Formula; Case; Method; Remark; log10(equilibrium coverage) of the molecularly adsorbed species at 250 °C, as a fraction of sites and with reactions neglected
amorphous HfO2 surface with an OH density of 6.7 nm⁻²; "HfI4 adsorbed on a full inhibitor layer of acetic acid (bound by AcOH + OH* → C2H3O2* + H2O; 6.7 per nm²), less one molecule per cell,, 1.19 nm² periodic slab, gas held at 10 Pa"; transition-state theory on ωB97M-V//r²SCAN+rVV10; "not checked against measurements; one patch of a glass that a learned potential made; with estimated vibrations"; 0.0